scheelite CaWO4 / DFT (r2SCAN) / ΔE vs. competing phases -135 meV per atom
AsF3 in P212121 / r²SCAN+rVV10 / ΔE vs. competing phases 7 meV per atom